formula & case & functional & TS distance between the Si and As atoms that become bonded [Å] & TS distance between the N and In atoms that become bonded [Å] & TS bond length of the Si–N bond that is cleaved [Å] & lower bound on the magnitude of the imaginary frequency at the transition state [cm^-1] \\
\hline
InAs(110) clean surface & reaction SiH3(NiPr2) → SiH3* + NiPr2* (dissociative adsorption), periodic surface cell, 1.57 nm² & r2SCAN+rVV10 & 2.50 & 2.36 & 2.08 & 52 \\